Simulation summary

Formula, Symmetry, Functional, Remark, E_form [eV/atom]
YScAg2S4, Cmm2, r²SCAN+rVV10, -, -1.53
Ir2PdPtO8, Immm, DFT-HSE06, -, -0.53
RbCsS, F-43m, DFT (LDA), -, -1.32
In2Al2Te5S, Cm, rVV10, -, -0.35
Ta3C2, P-3m1, DFT-r2SCAN, -, -0.65
Sc5InN6, Pmmm, revTPSS, doubtful: it includes the strain energy of another functional's geometry, -1.62
NbWSSe3, P3m1, HSE06+D3(BJ), -, -0.87
K2AgIrH6, P-3m1, DFT-HSE06, -, -0.36